First-principles data

We ran hybrid DFT (HSE06) on a neutral N vacancy (site 3 of 6) in Zr2Ti3CrN6 (Amm2) (24-atom cell, from the pure elements) (remark: doubtful: it includes the strain energy of another functional's geometry) and found that its formation energy is 2.99 eV.

When AlInPd<sub>4</sub>Pt<sub>2</sub> (I4/mmm) is calculated with DFT (r2SCAN), the electronic DOS in a window of about ±0.4 eV centered on the Fermi energy is 0.717 states/eV per atom, the Voigt–Reuss–Hill shear modulus is 57.81 GPa, the Hill-averaged Young's modulus is 157.5 GPa, the alloy formation enthalpy from the Fm-3m parent compounds Pd<sub>6</sub>AlIn and Pt<sub>6</sub>AlIn is -4.019 meV/atom, the Poisson's ratio (Voigt–Reuss–Hill average) is 0.362 and the speed of sound (longitudinal, polycrystalline) is 4.546 km s⁻¹.

When the (100) surface plane of Ga<sub>3</sub>InN<sub>4</sub> (I-42m) (9.3 Å thick film) is calculated with DFT (r2SCAN), the ionisation energy is 4.54 eV.

When HfFeGe (P4/nmm) is calculated with SevenNet-l3i5 (machine-learned potential) (remark: doubtful: it relaxed to a cell whose proportions differ from the given one's by over 8%), the cell volume per atom is 16.0 Å^3/atom.

When a neutral vacant Sb site (Va<sub>Sb</sub>) in double perovskite Cl<sub>6</sub>Cs<sub>2</sub>NaSb (Fm-3m) (40-atom simulation cell) is calculated with AM05, the total spin moment m<sub>s</sub> of the cell is 0.983 μ_B and the maximum site-projected spin moment is 0.193 μ_B.

When substitutional Zn on the Ga site (Zn<sub>Ga</sub>) (site 3 of 7) in Ga<sub>13</sub>Mg<sub>3</sub> (Amm2) (substituted fraction x = 1/26) is calculated with hybrid DFT (HSE06), the electronic DOS in a window of about ±0.4 eV centered on the Fermi energy is 0.326 states/eV per atom.

We ran DFT (PBEsol) on the (001) surface plane of AsPd<sub>3</sub>Se (C2/m) (6.4 Å thick film) and found that its mean nearest-neighbour distance is 2.507 Å, its extent of the slab's atomic coordinates along the surface normal is 4.650 Å and its shortest nearest-neighbor distance is 2.473 Å.

When substitutional Ir on the Hf site (Ir<sub>Hf</sub>) in 1T-hafnium(IV) sulfide (P-3m1) (substituted fraction x = 1/9) is calculated with hybrid DFT (HSE06) (remark: doubtful: it includes the strain energy of another functional's geometry), the substitutional energy is 5.36 eV.

When a 2D form of Se<sub>4</sub>SnV (C2/m) (1-layer) is calculated with DFT (r2SCAN), the electronic DOS in a window of about ±0.2 eV centered on the Fermi energy is 0.330 states/eV per atom, the spin polarisation in the vicinity of the Fermi level is 68.63 % and the maximum site-projected spin moment is 1.365 μ_B.

We ran DFT (LDA) on Hf<sub>3</sub>S<sub>3</sub>Se<sub>7</sub>Ta<sub>2</sub> (P3m1) and found that its electronic DOS in a window of about ±0.4 eV centered on the Fermi energy is 0.348 states/eV per atom.

We ran DFT (r2SCAN) on a neutral Cd vacancy (site 2 of 2) in Cd4Sn5GeO16 (P-1) (26-atom cell) and found that its total spin moment m<sub>s</sub> of the cell is 2 μ_B and its maximum site-projected spin moment is 0.763 μ_B.

We ran DFT (PBEsol) on the (100) surface of Cs3AuGe4 (Pmmn) (7.1 Å film) and found that its electron affinity is 1.56 eV.